Computed values

crystal & space group & functional & remark & mean electron mass [m_e] \\
\hline
MgThBr6 & C2/m & HSE06+D3(BJ) & - & 0.86 \\
scandium oxysulphide & No. 164 & r2SCAN meta-GGA & - & 0.80 \\
magnesium titanium trioxide & No. 63 & TASK & - & 1.23 \\
MgPbF$_6$ & No. 225 & WC & - & 0.61 \\
Pb$_2$SnS$_3$ & No. 164 & mBJ & doubtful & 0.19 \\
ZnCdN12 & P1 & MGGAC & - & 1.25 \\
Cd4HgZnTe6 & P3m1 & DFT-LDA & - & 0.04 \\
HgCd$_2$S$_2$Te & No. 156 & HISS & - & 0.11 \\
AuSnAs & No. 160 & r2SCAN meta-GGA & - & 0.08 \\
GaPOSe$_3$ & No. 1 & TASK & - & 1.00 \\
Cs$_2$NaRhCl$_6$ & No. 225 & TASK & - & 1.16 \\
SrHfP$_2$O$_8$ & No. 12 & r2SCAN meta-GGA & - & 1.63 \\
SrThI$_6$ & No. 148 & DFT (PBEsol) & doubtful & 4.02 \\
cadmium diarsenate & No. 15 & DFT (PBEsol) & - & 0.28 \\
Mg$_4$AsPN$_6$ & No. 8 & DFT-LDA & - & 0.36 \\
NaBiTi2O6 & Pmm2 & r2SCAN meta-GGA & - & 1.36 \\